Computed values

rev-vdW-DF2 gives the reaction 49/6 NiAl(s) + Ni(tmeda)Cl2(g) → 11/6 Ni5Al3(s) + 2 AlN(s) + 2 C(s) + 1/3 [AlCl3]2(g) + 4 CH4(g) (tmeda: tetramethylethylenediamine) (remark: this method missed its lab check, putting depositions too far uphill) an electronic energy change of the reaction, ΔE of -7.68 eV, a reaction free energy ΔG(T = 200 °C, p_i = 1 bar for each gas) of -10.17 eV, a reaction free energy ΔG(T = 300 °C, p_i = 1 bar for each gas) of -10.60 eV and a reaction free energy ΔG(T = 400 °C, p_i = 1 bar for each gas) of -11.02 eV.
RPBE//rev-vdW-DF2 predicts that the reaction Ni(CH2CHCH2)2(gas) + 2 SiH2I2(gas) ⟶ NiSi2(solid) + 3 C2H2(gas) + 4 H2(gas) + 2 I2(gas) (remark: this method missed its lab check, putting depositions too far uphill) has an electronic energy change of the reaction, ΔE of 7.49 eV, a reaction free energy ΔG(T = 200 °C, p_i = 1 bar for each gas) of 3.16 eV, a reaction free energy ΔG(T = 300 °C, p_i = 1 bar for each gas) of 2.40 eV and a reaction free energy ΔG(T = 400 °C, p_i = 1 bar for each gas) of 1.63 eV.
RPBE//rev-vdW-DF2 gives the reaction TiBr4(g) + 7/3 Al(CH3)3(g) + 7/2 H2(g) → TiAl(s) + 4/3 AlBr3(g) + 7 CH4(g) (remark: this method missed its lab check, putting depositions too far uphill) an electronic energy change of the reaction, ΔE of -4.84 eV, a reaction free energy ΔG(T = 200 °C, p_i = 1 bar for each gas) of -4.52 eV, a reaction free energy ΔG(T = 300 °C, p_i = 1 bar for each gas) of -4.57 eV and a reaction free energy ΔG(T = 400 °C, p_i = 1 bar for each gas) of -4.60 eV.
RPBE//rev-vdW-DF2 gives the reaction RuH2(PF3)4(gas) + 6 Al(C2H5)3(gas) ⟶ RuAl6(solid) + 4 PF3(gas) + 18 C2H4(gas) + 10 H2(gas) (remark: this method missed its lab check, putting depositions too far uphill) an electronic energy change of the reaction, ΔE of 13.34 eV, a reaction free energy ΔG(T = 200 °C, p_i = 1 bar for each gas) of -5.07 eV, a reaction free energy ΔG(T = 300 °C, p_i = 1 bar for each gas) of -8.32 eV and a reaction free energy ΔG(T = 400 °C, p_i = 1 bar for each gas) of -11.54 eV.
RPBE//rev-vdW-DF2 predicts that the reaction 3 Mo(s) + HCOOH(g) → Mo2C(s) + MoO2(s) + H2(g) (remark: not checked against measurements) has an electronic energy change of the reaction, ΔE of -1.71 eV, a reaction free energy ΔG(T = 200 °C, p_i = 1 bar for each gas) of -1.56 eV, a reaction free energy ΔG(T = 300 °C, p_i = 1 bar for each gas) of -1.48 eV and a reaction free energy ΔG(T = 400 °C, p_i = 1 bar for each gas) of -1.40 eV.
RPBE//rev-vdW-DF2 predicts that the reaction Ru(CH2CHCHCH2)(CO)3(g) + 1/3 (CH3)3CNH2(g) → Ru(s) + CH2CHCHCH2(g) + 5/6 CH3CCH(g) + 3/2 CO2(g) + 1/3 HCN(g) (remark: this method missed its lab check, putting depositions too far uphill) has an electronic energy change of the reaction, ΔE of 1.41 eV, a reaction free energy ΔG(T = 200 °C, p_i = 1 bar for each gas) of -0.34 eV, a reaction free energy ΔG(T = 300 °C, p_i = 1 bar for each gas) of -0.68 eV and a reaction free energy ΔG(T = 400 °C, p_i = 1 bar for each gas) of -1.01 eV.
optB88-vdW//rev-vdW-DF2 gives the reaction 2 Ru(tmm)(CO)3(g) + 7 SiH2Cl2(g) → Ru2Si3(s) + 4 SiCl2(g) + 4 C2H2(g) + 6 CO(g) + 6 H2(g) + 6 HCl(g) (tmm: trimethylenemethane) (remark: this method missed its lab check, putting depositions too far uphill) an electronic energy change of the reaction, ΔE of 21.03 eV, a reaction free energy ΔG(T = 200 °C, p_i = 1 bar for each gas) of 8.20 eV, a reaction free energy ΔG(T = 300 °C, p_i = 1 bar for each gas) of 5.84 eV and a reaction free energy ΔG(T = 400 °C, p_i = 1 bar for each gas) of 3.48 eV.
RPBE//rev-vdW-DF2 gives the reaction Ir(MeCp)(cod)(g) + 14 (CH3)2NNH2(g) → Ir(s) + 14 CH3NCH2(g) + 14 HCN(g) + 47/2 H2(g) (cod: 1,5-cyclooctadiene) (remark: this method missed its lab check, putting depositions too far uphill) an electronic energy change of the reaction, ΔE of 19.65 eV, a reaction free energy ΔG(T = 200 °C, p_i = 1 bar for each gas) of -12.83 eV, a reaction free energy ΔG(T = 300 °C, p_i = 1 bar for each gas) of -18.17 eV and a reaction free energy ΔG(T = 400 °C, p_i = 1 bar for each gas) of -23.58 eV.
r²SCAN+rVV10//rev-vdW-DF2 predicts that conversion of one RhF6(g) with 3 HCHO(g) to Rh(s), releasing 3 CO(g) and 6 HF(g) (remark: this method missed its lab check, putting depositions too far uphill) has an electronic energy change of the reaction, ΔE of -5.92 eV, a reaction free energy ΔG(T = 200 °C, p_i = 1 bar for each gas) of -9.42 eV, a reaction free energy ΔG(T = 300 °C, p_i = 1 bar for each gas) of -10.12 eV and a reaction free energy ΔG(T = 400 °C, p_i = 1 bar for each gas) of -10.82 eV.
RPBE//rev-vdW-DF2 gives the reaction Mo((CH3)3CN)2Cl2(g) + 1/2 CH3OH(g) → Mo(s) + 2 CH3C(CH3)NH(g) + C2H4(g) + 1/2 CO(g) + 2 HCl(g) (remark: this method missed its lab check, putting depositions too far uphill) an electronic energy change of the reaction, ΔE of 3.26 eV, a reaction free energy ΔG(T = 200 °C, p_i = 1 bar for each gas) of -0.10 eV, a reaction free energy ΔG(T = 300 °C, p_i = 1 bar for each gas) of -0.72 eV and a reaction free energy ΔG(T = 400 °C, p_i = 1 bar for each gas) of -1.33 eV.
optB88-vdW//rev-vdW-DF2 predicts that the reaction Ta(N(CH3)2)5(g) + 4 SiH3Cl(g) → TaSi2(s) + 2 SiH2Cl2(g) + 5 CH3NCH2(g) + 13/2 H2(g) (remark: this method missed its lab check, putting depositions too far uphill) has an electronic energy change of the reaction, ΔE of 5.68 eV, a reaction free energy ΔG(T = 200 °C, p_i = 1 bar for each gas) of -0.92 eV, a reaction free energy ΔG(T = 300 °C, p_i = 1 bar for each gas) of -2.09 eV and a reaction free energy ΔG(T = 400 °C, p_i = 1 bar for each gas) of -3.26 eV.
rev-vdW-DF2 predicts that the reaction 3 NbSi2(s) + NbH3Cp2(g) → 4 NbC(s) + 6 SiC(s) + 13/2 H2(g) (remark: this method missed its lab check, putting depositions too far uphill) has an electronic energy change of the reaction, ΔE of -4.30 eV, a reaction free energy ΔG(T = 200 °C, p_i = 1 bar for each gas) of -8.29 eV, a reaction free energy ΔG(T = 300 °C, p_i = 1 bar for each gas) of -8.86 eV and a reaction free energy ΔG(T = 400 °C, p_i = 1 bar for each gas) of -9.45 eV.
RPBE//rev-vdW-DF2 gives the reaction NbCp(CO)4(g) + 2 SiH3CH3(g) → NbSi2(s) + 5/3 CH3CCH(g) + 4 CO(g) + 7/6 H2(g) + 2 CH4(g) (remark: this method missed its lab check, putting depositions too far uphill) an electronic energy change of the reaction, ΔE of 2.99 eV, a reaction free energy ΔG(T = 200 °C, p_i = 1 bar for each gas) of -1.00 eV, a reaction free energy ΔG(T = 300 °C, p_i = 1 bar for each gas) of -1.79 eV and a reaction free energy ΔG(T = 400 °C, p_i = 1 bar for each gas) of -2.58 eV.
r²SCAN+rVV10//rev-vdW-DF2 gives the reaction Ni(iPr-dad)2(g) + SiH3CH3(g) → NiSi(s) + 11/3 CH3CCH(g) + 2 CH3CN(g) + 2 HCN(g) + 23/3 H2(g) (iPr-dad: 1,4-diisopropyl-1,4-diazabutadiene) (remark: this method missed its lab check, putting depositions too far uphill) an electronic energy change of the reaction, ΔE of 15.01 eV, a reaction free energy ΔG(T = 200 °C, p_i = 1 bar for each gas) of 3.43 eV, a reaction free energy ΔG(T = 300 °C, p_i = 1 bar for each gas) of 1.43 eV and a reaction free energy ΔG(T = 400 °C, p_i = 1 bar for each gas) of -0.58 eV.
rev-vdW-DF2 predicts that the reaction MoO2Cl2(gas) + 10 SiH3Cl(gas) ⟶ MoSi2(solid) + 6 SiCl2(gas) + 2 SiO(gas) + 15 H2(gas) (remark: this method missed its lab check, putting depositions too far uphill) has an electronic energy change of the reaction, ΔE of 7.68 eV, a reaction free energy ΔG(T = 200 °C, p_i = 1 bar for each gas) of -0.09 eV, a reaction free energy ΔG(T = 300 °C, p_i = 1 bar for each gas) of -1.53 eV and a reaction free energy ΔG(T = 400 °C, p_i = 1 bar for each gas) of -2.99 eV.
optB88-vdW//rev-vdW-DF2 predicts that the reaction 2 CoCp2(g) + 5 Al(CH3)3(g) + 35/2 H2(g) → Co2Al5(s) + 10 C2H4(g) + 15 CH4(g) (remark: this method missed its lab check, putting depositions too far uphill) has an electronic energy change of the reaction, ΔE of -14.00 eV, a reaction free energy ΔG(T = 200 °C, p_i = 1 bar for each gas) of -11.39 eV, a reaction free energy ΔG(T = 300 °C, p_i = 1 bar for each gas) of -11.41 eV and a reaction free energy ΔG(T = 400 °C, p_i = 1 bar for each gas) of -11.34 eV.